DFT results

At the Boltzmann equation in the hybrid HSE06 level, orthorhombic ZrSnO4 in Cmmm (temperature: 300) shows a mean lattice thermal conductivity at 300 K by the Boltzmann equation in HSE06 of 30.16 W/(m K), a lattice thermal conductivity in its worst direction at 300 K by the Boltzmann equation in HSE06 of 24.27 W/(m K), a ratio of the best direction's lattice thermal conductivity to the worst's at 300 K by the Boltzmann equation in HSE06 of 1.68, a mean width of the phonons, as a share of their frequency, at 300 K by the Boltzmann equation in HSE06 of 1.27 % and a share of the lattice thermal conductivity that is tunnelling between modes at 300 K by the Boltzmann equation in HSE06 of 1.00 %.
At the r2SCAN meta-GGA level, trigonal YGeAsO6 in P312 shows a volume of 11.3 Å³ per atom.
According to Boltzmann equation in PET-OMat, on a structure that the potential relaxed and DFT didn't, LiMnF3 in C2/m (temperature: 300) has a mean lattice thermal conductivity at 300 K by the Boltzmann equation in a learned potential of 4.10 W/(m K), a lattice thermal conductivity in its best direction at 300 K by the Boltzmann equation in a learned potential of 6.00 W/(m K), a lattice thermal conductivity in its worst direction at 300 K by the Boltzmann equation in a learned potential of 2.72 W/(m K), a ratio of the best direction's lattice thermal conductivity to the worst's at 300 K by the Boltzmann equation in a learned potential of 2.21, a mean lattice thermal conductivity with one isotope of each element at 300 K by the Boltzmann equation in a learned potential of 4.11 W/(m K) and a mean width of the phonons, as a share of their frequency, at 300 K by the Boltzmann equation in a learned potential of 3.56 %.
According to r2SCAN, with independent particles, monoclinic Mo2AlGe3 in C2 has a film's extinction coefficient k at 365 nm of 2.29 and a film's refractive index n at 365 nm of 4.18.
According to r2SCAN meta-GGA, cubic Li2CuSi in F-43m has a shear modulus of 56 GPa and a Young's modulus of 134 GPa.
According to HSE06 hybrid DFT, Ca2HgSe3 in P-3m1 has a calculated least direct gap of 2.26 eV.
At the r2SCAN+U level, rhombohedral MgAl2TiO6 in R3 (temperature: 300) shows a lattice thermal conductivity in its best direction at 300 K by the Boltzmann equation in r2SCAN+U of 15.40 W/(m K), a mean lattice thermal conductivity with one isotope of each element at 300 K by the Boltzmann equation in r2SCAN+U of 14.74 W/(m K), a share of the heat-carrying phonons' scattering that is by four-phonon collisions at 300 K by the Boltzmann equation in r2SCAN+U of 3.3 %, a free path beyond which half of the heat is carried at 300 K by the Boltzmann equation in r2SCAN+U of 44.1 nm, a lattice thermal conductivity along a at 300 K by the Boltzmann equation in r2SCAN+U of 14.25 W/(m K) and a lattice thermal conductivity along b at 300 K by the Boltzmann equation in r2SCAN+U of 14.25 W/(m K).
At the AMSET without the carriers' screening of phonons (r2SCAN's bands fitted to HSE06's, with spin-orbit coupling) level, 2H-molybdenum ditelluride in P63/mmc shows a mobility of electrons at 600 K by AMSET of 184 cm²/(V s), a peak power factor with electrons at 600 K by AMSET of 111.5 μW/(cm K²), a Seebeck coefficient with 10¹⁹ electrons per cm³ at 600 K by AMSET of -487 μV/K, a peak figure of merit with electrons at 600 K for an assumed lattice of 2.85, a mobility of electrons at 600 K by AMSET along the second-best axis of 188 cm²/(V s) and a rate at which polar phonons scatter electrons in the pure crystal at 600 K of 13.0 per ps.
According to r2SCAN, harmonic, orthorhombic Ta3Re2B2 in Cmmm has a lowest optical phonon at Γ (negative if imaginary) by r2SCAN of 113 cm⁻¹, a highest phonon at Γ without the LO shift by r2SCAN of 649 cm⁻¹, a lowest phonon among the waves that double the cell (negative if imaginary) by r2SCAN of 61 cm⁻¹, a most imaginary phonon (negative, or 0 if there is none) by r2SCAN of 0 cm⁻¹, a top of the phonon spectrum by r2SCAN of 695 cm⁻¹ and a mean phonon frequency by r2SCAN of 289 cm⁻¹.
According to r2SCAN+rVV10, Dy5S4F7 in I4/mmm has a volume of 14.4 Å³ per atom.
According to HSE06 hybrid DFT, MgBr2 in P42/mnm has a net moment of 0.00 μB per atom.
At the r2SCAN meta-GGA level, cubic Sc4N3 in Pm-3m shows a bulk modulus of 174 GPa.
At the r2SCAN meta-GGA level, the (0001) facet of rhombohedral ordered ScInTe1.5Se0.5 in R3m shows a surface energy of 0.13 J/m².
At the r2SCAN meta-GGA level, tetragonal TiN3 in P4/nmm shows an energy of formation of -0.85 eV per atom.
At the r2SCAN meta-GGA level, trigonal SnBi2Sb2 in P-3m1 shows an energy of formation of 0.04 eV per atom.
At the r2SCAN+rVV10 level, Cs3AlBi2 in P21/c shows an energy of formation of -0.48 eV per atom.
At the r2SCAN+rVV10 level, the (001) facet of monoclinic Cs2NaNiPd2RhTe6 in C2/m (spin polarization neglected) (remark: may be polar) shows a surface energy of 0.40 J/m².
According to PBEsol+U, monoclinic Ca4FeO5 in C2/m has a static permittivity of 21.6.
At the AMSET without the carriers' screening of phonons (r2SCAN's bands fitted to HSE06's, with spin-orbit coupling) level, orthorhombic InS (indium monosulfide) in Pnnm shows a share of polar phonons in the pure crystal's scattering of holes at 900 K of 93 %, a ratio of the best axis's peak power factor with holes at 900 K by AMSET to the worst axis's at that doping of 1.8, a peak power factor with holes at 900 K by AMSET along the best axis of 8.5 μW/(cm K²), a conductivity with 10¹⁹ holes per cm³ at 900 K by AMSET of 11 S/cm and a mobility with 10¹⁹ holes per cm³ at 900 K by AMSET of 7 cm²/(V s).
According to r2SCAN meta-GGA, ThNiSi in P63/mmc has a net moment of 0.00 μB per atom.
According to strained cells' stresses (r2SCAN+rVV10), trigonal InGeTe3 in P-31m has a longitudinal modulus, as AMSET was given it of 46 GPa.
According to r2SCAN+U, triclinic Li3MnF6 in P1 (remark: the magnetic order is undecided) has a net moment of 0.40 μB per atom.
In the lab, SrTb2S4 (Pnma) shows a density of 5.16 g/cm³ (CaFe2O4 type, X-ray density). According to r2SCAN+rVV10, orthorhombic SrTb2S4 in Pnma has a density of 5.19 g/cm³ and an energy above competing phases of -21 meV/atom.
At the HSE06 hybrid DFT level, Li2Ba3Zr(PO4)4 in P-1 (remark: with a line 87% as strong at 1096 cm⁻¹) shows a frequency of the strongest infrared line in HSE06 of 968 cm⁻¹.
At the r2SCAN+rVV10 level, tetragonal ZnCN2 (zinc cyanamide) in I-42d shows a shear modulus of 23 GPa and a Young's modulus of 64 GPa.
According to GW (G0W0 from r2SCAN), CsLiBe2I4Cl2 in P1 has a calculated band gap of 6.73 eV.
At the r2SCAN, Reuss's bound at 300 K level, tetragonal Ca2AlO4 in I4/mmm shows a Reuss bulk modulus at 300 K by r2SCAN of 133.7 GPa.
At the r2SCAN meta-GGA level, trigonal SrSiTeO6 in P312 shows a density of 4.89 g/cm³, an energy above competing phases of 7 meV/atom and a cohesive energy of 5.16 eV/atom.
According to r2SCAN meta-GGA, rhombohedral CaTaN2 in R-3m has a density of 8.61 g/cm³, an energy above competing phases of 16 meV/atom, a cohesive energy of 6.34 eV/atom and a states at Fermi level of 0.31 per eV per atom.
According to perturbation theory (r2SCAN), Lu2GeI2 in R-3m (temperature: 900, bands: hse06, carriers: electrons, doping: 19) has an electronic permittivity, as AMSET was given it of 10.0.
According to a photodiode's simulation (drift-diffusion, with G0W0's gap and AMSET on r2SCAN's bands), TiSi39C40 in Pm (wavelength: 355, thickness: 2000, diameter: 80, bias: 5, gap: G0W0, bands: semilocal) has a photodiode bandwidth of 10.08 GHz, a quantum efficiency at 355 nm of 4 %, a bandwidth-efficiency product of 0.37 GHz and a saturation current density of 1313.5 A/cm².
According to r2SCAN meta-GGA, the (100) facet of orthorhombic Cu6Zn6Al in Fmm2 has a work function of 4.59 eV.